DFT results

compound & symmetry & system & theory & remark & result \\
\hline
BaMnO3 & R3m & neutral O vacancy (site 1 of 3), 30-atom cell & r²SCAN+rVV10 & - & calculated widest gap near the Fermi level 1.548 eV; calculated gap between filled and empty levels 1.548 eV \\
Bi$_3$Sb$_3$S$_2$Te$_7$ & P1, triclinic & - & mTASK & - & mean electron mass 0.66 electron masses \\
silver cadmium gallium sulfide (AgCd$_2$GaS$_4$) & I-42m, tetragonal & - & DFT-PBEsol & - & mean electron mass 0.12 electron masses \\
VMo5 & Cmmm & (100) surface, 6.6 Å film & DFT-PBEsol & - & work function 4.80 eV \\
copper zinc gallium selenide (CuZn$_2$GaSe$_4$) & R3m, rhombohedral & - & DFT (LDA) & - & density of states within about 0.4 eV of the Fermi level 0.206 states/eV per atom \\
scandium nickel silicide (Sc$_2$Ni$_2$Si) & C2/c, monoclinic & - & AM05 & doubtful: it includes the strain energy of another functional's geometry & energy of formation -0.74 eV per atom \\
GaInNSb & Pmn2$_1$, orthorhombic & O$_\text{N}$, 1 in 8 & DFT-PBEsol & - & substitution energy -2.05 eV \\
Sr-Zn compound SrZn$_2$ & - & film with its surfaces parallel to the (10-11) planes, about 14 Å thick & DFT-PBEsol & - & work function 2.62 eV \\